Calculated properties

L12 LaPb3, geometry optimized at the r²SCAN level; HSE06 hybrid DFT; average Fermi velocity: 10.6 ×10⁵ m/s
rutile cell of 8 TiO2 formula units in which tin replaces 5 of the titanium atoms, one quasi-random cell, stress-free, space group Imm2; DFT (PBEsol) (remark: not checked against measurements); wavenumber of the lowest-lying optic mode at the Brillouin-zone centre (24-atom cell, no LO–TO splitting): 90 1/cm; Gamma-point frequency of the top optical branch (24-atom cell, nonanalytic term omitted): 757 1/cm
amorphous In-Zn-O with In:Zn = 1:1, O atom (bonded to 1 In and 2 Zn; 3.94 Å from the defect) at interstitial H (charge -1; as H on metal; nearest metals Zn at 1.7 Å, In at 1.9 Å, Zn at 2.5 Å, Zn at 3.2 Å and In at 3.3 Å); HSE06 on r²SCAN geometries (remark: such values missed their lab check; a learned potential made the glass; usually not the lowest form at this charge); ¹⁷O quadrupole coupling constant (C_Q): 3.72 MHz
cubic rocksalt (B1) GaN with 33.3% erbium substitution on the cation sublattice, fully relaxed, single Ga32Er16N48 SQS; r²SCAN+rVV10 (remark: this method missed its lab check); relative energy (wurtzite phase = 0): 415.5 meV per formula unit